| Formula | Space group | Theory | Remark | Energy of mixing from Bi2Se3 and Sb2Se3 in the R-3m structure [meV/atom] |
|---|---|---|---|---|
| monoclinic BiSb3Se6 | Pm | SCAN+rVV10 | - | 0.876 |
| monoclinic BiSbSe3 | P2/m | HSE06+D3(BJ) | doubtful: it includes the strain energy of another functional's geometry | 1.039 |